β-Ga₂O₃, Liᵢ-Be(Ga) complex, charge +1, spin 1/2, on the Ga site with 4 O at a mean 1.84 Å, about Cs symmetry, nucleus: Be with 3 O at 1.56 to 1.58 Å and 1 Li at 2.34 Å, part of the defect, 2.74 Å from the atom with the most spin; r2SCAN on HSE06 geometries; A_iso(⁹Be) 0.55 MHz; dipolar hyperfine coupling constant T of ⁹Be (A∥ = a_iso + 2T) -0.34 MHz; e²qQ/h (⁹Be) 1.96 MHz; net unpaired spin inside the atomic Voronoi polyhedron -0.004 electrons
wurtzite AlN [P63mc], Be on Al's site next to Mg on Al's site, charge 0, spin 1, about C1 symmetry, nucleus: Be with 3 N at 1.68 to 1.70 Å, part of the defect, 2.58 Å from the atom with the most spin; r2SCAN on HSE06 geometries; A_iso(⁹Be) 3.97 MHz; dipolar hyperfine coupling constant T of ⁹Be (A∥ = a_iso + 2T) -0.38 MHz; e²qQ/h (⁹Be) 1.95 MHz; net unpaired spin inside the atomic Voronoi polyhedron 0.000 electrons
4H-SiC [P6₃mc], Be(Si)-Al(Si) complex, 4H polytype, charge 0, spin 1/2, on the hexagonal site of Si and the quasi-cubic site of Si, about Cs symmetry, nucleus: Be with 2 C at 1.74 to 1.80 Å, part of the defect, 2.08 Å from the atom with the most spin; PBEsol on HSE06 geometries (remark: the ground state is unsure; a mean over unlike nuclei or directions; may be spin-contaminated); A_iso(⁹Be) 2.17 MHz; dipolar hyperfine coupling constant T of ⁹Be (A∥ = a_iso + 2T) 0.68 MHz; e²qQ/h (⁹Be) -1.32 MHz; net unpaired spin inside the atomic Voronoi polyhedron 0.049 electrons